Computed values

bilayer of MoSSe (Se-Mo-S from the bottom) on MoSSe (S-Mo-Se from the bottom) in AbA CbC stacking, anion positions in capital letters, lowest atomic plane first
functional: rev-vdW-DF2
remark: not checked against measurements
wavenumber of the rigid-layer shear mode: 11.6 cm-1
interlayer breathing mode frequency in the rigid-layer approximation: 29.4 cm-1

bilayer of α-In2Se3 (fourfold side down) on α-In2Se3 (fourfold side up) in AcBbA BaAcB stacking, anion positions in capital letters, lowest atomic plane first
functional: optB86b-vdW
remark: not checked against measurements
wavenumber of the rigid-layer shear mode: 11.0 cm-1
interlayer breathing mode frequency in the rigid-layer approximation: 21.6 cm-1